{"compound": "BaTaRhO6", "space_group": "P312, No. 149", "method": "r2SCAN", "lowest ω_opt(Γ) (< 0 if imaginary) [cm^-1]": 64.66}